DFT results

Crystal & Symmetry & Case & Functional & Remark & Substitution energy E_sub [eV] \\
\hline
Nb2CuAl3 intermetallic & #166 & Si-on-Al substitution (SiAl), substituted fraction x = 1/12 & r²SCAN-L & doubtful: it includes the strain energy of another functional's geometry & 0.3 \\
Ti5In2Bi intermetallic & #139 & Ag-on-In substitution (AgIn), substituted fraction x = 1/8 & PET-OMAD-S (machine-learned potential) & - & 0.2 \\
platinum palladium silicide PtPdSi & #129 & Ga-on-Si substitution (GaSi), substituted fraction x = 1/8 & PBEsol & - & 0.0 \\
VOF2 & #34 & Mn-on-vanadium substitution (Mn_{V}), substituted fraction x = 1/8 & r²SCAN & - & 2.9 \\
Co2AlSi2 & P-3m1 & Fe substituting for Co, 1 in 18 & optB86b-vdW & doubtful: it includes the strain energy of another functional's geometry & 0.5 \\
BaCu2Al3 & P6/mmm & Ni substituting for Cu, 1 in 12 & r²SCAN & - & -0.1 \\
zirconium tantalum iridium silicide ZrTa3Ir4Si4 & #6 & Mo-on-Ta substitution (MoTa) (next to 6 Ir, 5 Si and 4 Ta), substituted fraction x = 1/6 & r²SCAN & - & 0.8 \\
gallium germanide Ga6Ge5 & #167 & Pb-on-Ga substitution (PbGa), substituted fraction x = 1/36 & r²SCAN+SOC & doubtful: it includes the strain energy of another functional's geometry & 1.2 \\
barium silicide BaSi2 & #212 & La-on-Ba substitution (LaBa), substituted fraction x = 1/8 & PBEsol & - & 0.0 \\
TiPdAu6 intermetallic & #12 & Zn-on-Pd substitution (ZnPd), substituted fraction x = 1/4 & BEEF-vdW & doubtful: it includes the strain energy of another functional's geometry & -0.1 \\
lithium iridium lead oxide LiIrPb2O6 & #146 & Ga-on-Pb substitution (GaPb) (site 2 of 2), substituted fraction x = 1/8 & HSE06 & - & -1.4 \\
Mg3Au intermetallic & #185 & Cu-on-Au substitution (CuAu), substituted fraction x = 1/6 & PET-OMat-S (machine-learned potential) & - & 1.4 \\